Computed values

A15 Mo3Si (space group Pm-3n) by DFT-r2SCAN → a-axis length 4.890 angstrom [lab value: a = 4.89 Å (cubic)]
hexagonal La2O2S, substitutional arsenic impurity at the sulfur site, under +3% of biaxial strain in the (0001) plane, 25% As by DFT-PBEsol → a-axis length 4.141 angstrom, c-axis length 6.802 angstrom, mean distance between the dopant and its 6 nearest neighbours 3.091 angstrom, change in cell volume per atom 1.776 %
TaNbWMo (space group F-43m) by DFT-r2SCAN → a-axis length 6.450 angstrom, density ρ 13.71 g/cm³, mean NN distance 2.793 angstrom, minimum interatomic distance 2.793 angstrom [lab value: TaNbWMo (bcc, Im-3m): density = 13.7 g/cm³]
MgAg2GeS4 (space group Pmn21), substitutional lead impurity at the silver site, 12.5% Pb by DFT-r2SCAN → a-axis length 7.676 angstrom, unit-cell parameter b 7.149 angstrom, c-axis length 6.693 angstrom, mean distance between the dopant and its 4 nearest neighbours 2.826 angstrom, change in cell volume per atom 2.604 %
Mo2V2S3Se5 (space group P3m1), substitutional bismuth impurity at the vanadium site (next to 6 Se), 1 in 6 by r2SCAN+D3(BJ) → a-axis length 3.312 angstrom, c-axis length 25.19 angstrom, mean distance between the dopant and its 6 nearest neighbours 2.803 angstrom, change in cell volume per atom 3.266 %
triclinic BiNbO4, substitutional iridium impurity at the niobium site (site 1 of 2), 1 in 4 by DFT-HSE06 → a-axis length 5.549 angstrom, unit-cell parameter b 7.685 angstrom, c-axis length 7.800 angstrom, mean distance between the dopant and its 6 nearest neighbours 1.953 angstrom, change in cell volume per atom -2.032 %
Ga5BAs6 (space group P1), Al substituting for B, 1 in 4 by DFT-r2SCAN → a-axis length 3.927 angstrom, unit-cell parameter b 6.817 angstrom, c-axis length 10.39 angstrom, mean distance between the dopant and its 4 nearest neighbours 2.497 angstrom, change in cell volume per atom 1.702 %
RbGeSbBr6 (space group P312) by DFT-PBEsol → a-axis length 7.169 angstrom, c-axis length 7.583 angstrom, density ρ 3.736 g/cm³, mean NN distance 2.862 angstrom, minimum interatomic distance 2.790 angstrom